Simulation summary

With r2SCAN ΔSCF, we obtain for a Zn atom (neighbours O at 1.90, 2.01 and 2.07 Å; H at 1.68 Å; nearest metal Zn at 2.63 Å; 1.68 Å from the defect) at interstitial H (charge -1; as H on metal; nearest metals Zn at 1.7 Å, Zn at 1.8 Å, Zn at 2.8 Å, Zn at 3.0 Å and In at 3.0 Å) in In-Ga-Zn oxide (amorphous, 1:1:2 metal atomic ratio) (remark: not checked against measurements; a learned potential made the glass; usually not the lowest form at this charge; without the cell's charged background, about 0.2 eV higher per unit of positive charge) a core-level Zn 2p binding-energy shift (relative to its element's mean in the defect-free film) of -0.49 eV. With r2SCAN ΔSCF, we obtain for a Zn atom (neighbours O at 1.88 and 1.98 Å; H at 1.53 Å; nearest metal Zn at 3.15 Å; 1.53 Å from the defect) at an O vacancy with one H 2.4 Å away (charge -1; as H on metal; the missing O was bonded to 1 Ga and 3 Zn; the metals nearest to the vacant site are Zn at 1.6 Å, Ga at 1.8 Å, Zn at 2.0 Å, Zn at 2.5 Å and Zn at 3.5 Å) in amorphous gallium zinc oxide with an atomic Ga:Zn ratio of 1:2 (remark: not checked against measurements; a learned potential made the glass; metals trap two of the electrons, and in HSE06 such forms are almost never as stable as charge +1; without the cell's charged background, about 0.2 eV higher per unit of positive charge) a core-level Zn 2p binding-energy shift (relative to its element's mean in the defect-free film) of 0.17 eV. With LAK ΔSCF on r2SCAN geometries, we obtain for the metal atom (of those within 4 Å) whose 1s level changes most at interstitial H (charge +1) in amorphous indium zinc oxide with an atomic In:Zn ratio of 1:2 (remark: not checked against measurements; a learned potential made the glass; without the cell's charged background, about 0.2 eV higher per unit of positive charge; some sites aren't minima in HSE06; some sites include a lasting rearrangement of the glass) a core-level Zn 2p binding-energy shift (relative to its element's mean in the defect-free film, mean over 21 sites where that is Zn) of 0.25 eV, a core-level Zn 2p binding-energy shift (relative to its element's mean in the defect-free film, lowest of 21 sites where that is Zn) of -0.24 eV, a core-level Zn 2p binding-energy shift (relative to its element's mean in the defect-free film, highest of 21 sites where that is Zn) of 0.54 eV, a core-level Zn 2p binding-energy shift (relative to its element's mean in the defect-free film, mean over the 17 sites where it's bonded to 4 O) of 0.28 eV and a core-level Zn 2p binding-energy shift (relative to its element's mean in the defect-free film, mean over the 3 sites where it's bonded to 5 O) of 0.02 eV. Calculations on the V(Zn)–Li(Zn) center in cubic ZnSe (charge -1, atom: Zn with 3 Se at 2.37 to 2.40 Å, 4.4 Å from the defect) with r2SCAN ΔSCF (remark: such values missed their lab check, which had only other elements) yield a core-level Zn 2p binding-energy shift (relative to the perfect crystal) of 0.38 eV, an initial-state part of the Zn 2p shift (relative to the perfect crystal) of 0.35 eV and a final-state (screening) part of the Zn 2p shift (relative to the perfect crystal) of 0.03 eV. Calculations on a Zn atom (neighbours O at 1.91, 2.02 and 2.03 Å; H at 1.70 Å; nearest metal Zn at 2.79 Å; 1.7 Å from the defect) at an O vacancy holding two H (charge 0; as two H on metals; the missing O was bonded to 1 Ga and 3 Zn; nearest metals Ga at 1.8 Å, Zn at 2.0 Å, Zn at 2.7 Å, Zn at 2.8 Å and Zn at 3.1 Å) in amorphous gallium zinc oxide with an atomic Ga:Zn ratio of 1:5 with HSE06 ΔSCF on r2SCAN geometries (remark: not checked against measurements; a learned potential made the glass) yield a core-level Zn 2p binding-energy shift (relative to its element's mean in the defect-free film) of 0.08 eV. Calculations on a Zn atom (with a share of the trapped electrons; neighbours O at 1.93, 2.04 and 2.14 Å; nearest metal In at 2.77 Å; 3.76 Å from the defect) at interstitial H (charge -1; as a hydroxyl; nearest metals Zn at 2.5 Å, Zn at 2.7 Å, In at 2.8 Å, In at 2.8 Å and In at 3.0 Å) in amorphous In-Zn oxide (In:Zn = 1:1) with LAK ΔSCF on r2SCAN geometries (remark: not checked against measurements; a learned potential made the glass; it may ionize in a larger cell; metals trap two of the electrons, and in HSE06 such forms are almost never as stable as charge +1; without the cell's charged background, about 0.2 eV higher per unit of positive charge) yield a core-level Zn 2p binding-energy shift (relative to its element's mean in the defect-free film) of 0.35 eV. Calculations on a Zn atom (with a share of the trapped electrons; neighbours O at 2.01, 2.02 and 2.03 Å; nearest metal Zn at 2.56 Å; 1.86 Å from the defect) at an O vacancy with one H 3.7 Å away (charge -1; as H on metal; the missing O was bonded to 1 In and 2 Zn; the metals nearest to the vacant site are In at 1.7 Å, Zn at 1.8 Å, Zn at 1.9 Å, Zn at 2.5 Å and Zn at 3.2 Å) in amorphous InGaZnO4 of low density (5.24 g/cm³) with LAK ΔSCF on r2SCAN geometries (remark: not checked against measurements; a learned potential made the glass; metals trap two of the electrons, and in HSE06 such forms are almost never as stable as charge +1; without the cell's charged background, about 0.2 eV higher per unit of positive charge) yield a core-level Zn 2p binding-energy shift (relative to its element's mean in the defect-free film) of 0.12 eV. With r2SCAN ΔSCF, we obtain for a Zn atom (with a share of the trapped electrons; neighbours O at 1.95, 2.04 and 2.06 Å; nearest metal Zn at 2.46 Å; 1.81 Å from the defect) at an O vacancy (charge 0; the missing O was bonded to 4 Zn; nearest metals Zn at 1.7 Å, Zn at 1.7 Å, Zn at 1.8 Å, Zn at 2.4 Å and Zn at 3.2 Å) in amorphous indium zinc oxide with an atomic In:Zn ratio of 1:5 (remark: not checked against measurements; a learned potential made the glass) a core-level Zn 2p binding-energy shift (relative to its element's mean in the defect-free film) of 0.34 eV. Calculations on a Zn atom (with a share of the trapped electrons; neighbours O at 1.98, 2.00 and 2.04 Å; nearest metal In at 2.58 Å; 2.99 Å from the defect) at interstitial H (charge -1; as a hydroxyl; nearest metals In at 2.5 Å, In at 2.6 Å, In at 2.6 Å, Ga at 2.7 Å and Zn at 3.0 Å) in In-Ga-Zn oxide (amorphous, 5:1:3 metal atomic ratio) with LAK ΔSCF on r2SCAN geometries (remark: not checked against measurements; a learned potential made the glass; it may ionize in a larger cell; metals trap two of the electrons, and in HSE06 such forms are almost never as stable as charge +1; without the cell's charged background, about 0.2 eV higher per unit of positive charge) yield a core-level Zn 2p binding-energy shift (relative to its element's mean in the defect-free film) of -0.18 eV. With LAK ΔSCF on r2SCAN geometries, we obtain for the nearest metal to an H on metal at an O vacancy holding one H (charge -1; with two electrons trapped on metals) in In-Ga-Zn oxide (amorphous, 4:2:3 metal atomic ratio) (remark: not checked against measurements; a learned potential made the glass; without the cell's charged background, about 0.2 eV higher per unit of positive charge; most sites may ionize in a larger cell; most sites are probably less stable than at charge +1) a core-level Zn 2p binding-energy shift (relative to its element's mean in the defect-free film, mean over 8 sites where that is Zn) of -0.11 eV, a core-level Zn 2p binding-energy shift (relative to its element's mean in the defect-free film, lowest of 8 sites where that is Zn) of -0.33 eV and a core-level Zn 2p binding-energy shift (relative to its element's mean in the defect-free film, highest of 8 sites where that is Zn) of 0.18 eV. With LAK ΔSCF on r2SCAN geometries, we obtain for a Zn atom (neighbours O at 2.02, 2.03, 2.06, 2.07 and 2.14 Å; nearest metal Ga at 2.72 Å) in amorphous In-Ga-Zn oxide (In:Ga:Zn = 1:4:1) (defect-free, quenched sample 5) (remark: not checked against measurements; a learned potential made the glass) a core-level Zn 2p binding-energy shift (relative to its element's mean in the defect-free film) of -0.42 eV. With LAK ΔSCF on r2SCAN geometries, we obtain for a Zn atom (with a share of the trapped electrons; neighbours O at 2.02, 2.02 and 2.08 Å; nearest metal Ga at 2.46 Å; 1.74 Å from the defect) at an O vacancy (charge 0; the missing O was bonded to 1 Ga and 3 Zn; nearest metals Ga at 1.4 Å, Zn at 1.7 Å, Zn at 1.8 Å, Zn at 2.5 Å and Zn at 3.5 Å) in In-Ga-Zn oxide (amorphous, 1:3:6 metal atomic ratio) (remark: not checked against measurements; a learned potential made the glass) a core-level Zn 2p binding-energy shift (relative to its element's mean in the defect-free film) of 0.10 eV. Calculations on a Zn atom (with a share of the trapped electrons; neighbours O at 1.94, 1.96 and 2.06 Å; nearest metal In at 2.65 Å; 4.12 Å from the defect) at interstitial H (charge -1; as a hydroxyl; nearest metals In at 2.5 Å, In at 2.6 Å, In at 2.6 Å, In at 2.8 Å and In at 2.9 Å) in amorphous In-Zn oxide (In:Zn = 5:1) with r2SCAN ΔSCF (remark: not checked against measurements; a learned potential made the glass; it may ionize in a larger cell; metals trap two of the electrons, and in HSE06 such forms are almost never as stable as charge +1; without the cell's charged background, about 0.2 eV higher per unit of positive charge) yield a core-level Zn 2p binding-energy shift (relative to its element's mean in the defect-free film) of -0.14 eV. Calculations on Zn on Ga's site next to interstitial H in zinc-blende GaP (F-43m) (charge 0, atom: Zn with 1 H at 1.89 Å and 3 P at 2.29 Å, part of the defect) with r2SCAN ΔSCF (remark: such values missed their lab check, which had only other elements; one k-point can split like atoms by about 0.3 eV) yield a core-level Zn 2p binding-energy shift (relative to Zn on Ga's site at charge -1) of 0.96 eV, an initial-state part of the Zn 2p shift (relative to Zn on Ga's site at charge -1) of 0.89 eV and a final-state (screening) part of the Zn 2p shift (relative to Zn on Ga's site at charge -1) of 0.07 eV. Calculations on a Zn atom (neighbours O at 1.97, 2.05, 2.17 and 2.49 Å; H at 1.63 Å; nearest metal Ga at 2.90 Å; 1.63 Å from the defect) at an O vacancy with one H 2.5 Å away (charge -1; as H on metal; the missing O was bonded to 1 Ga and 2 Zn; the metals nearest to the vacant site are Ga at 1.6 Å, Zn at 1.7 Å, Zn at 2.2 Å, Ga at 2.9 Å and Ga at 3.3 Å) in amorphous gallium zinc oxide with an atomic Ga:Zn ratio of 1:1 with HSE06 ΔSCF on r2SCAN geometries (remark: not checked against measurements; a learned potential made the glass; metals trap two of the electrons; without the cell's charged background, about 0.2 eV higher per unit of positive charge) yield a core-level Zn 2p binding-energy shift (relative to its element's mean in the defect-free film) of -0.22 eV. With HSE06 ΔSCF on r2SCAN geometries, we obtain for a Zn atom (neighbours O at 1.92, 1.96, 1.98 and 2.11 Å; nearest metal Ga at 2.69 Å; 3.39 Å from the defect) at interstitial H (charge +1; as a hydroxyl; nearest metals Ga at 2.5 Å, Zn at 2.6 Å, Ga at 3.2 Å, Zn at 3.3 Å and Ga at 3.3 Å) in amorphous gallium zinc oxide with an atomic Ga:Zn ratio of 2:1 (remark: not checked against measurements; a learned potential made the glass; includes a lasting rearrangement of the glass; without the cell's charged background, about 0.2 eV higher per unit of positive charge) a core-level Zn 2p binding-energy shift (relative to its element's mean in the defect-free film) of 0.08 eV.